beta-Ga2O3 [#12], Be_Ga center, 4i Wyckoff site, 4 O neighbours, mean distance 1.85 Å by DD-RSH-CAM (remark: this charge state isn't settled) => closest beryllium–oxygen distance, charge state +3 1.52 Å, distance of the Be atom from the lattice site, charge +3 1.63 Å
alpha-quartz GeO2 [P3121], Be on Ge's site by HSE06 => closest beryllium–oxygen distance, charge state +4 1.68 Å, distance of the Be atom from the lattice site, charge +4 2.58 Å, closest beryllium–oxygen distance, charge state +3 1.52 Å, distance of the Be atom from the lattice site, charge +3 2.41 Å, closest beryllium–oxygen distance, charge state +2 1.45 Å, distance of the Be atom from the lattice site, charge +2 0.73 Å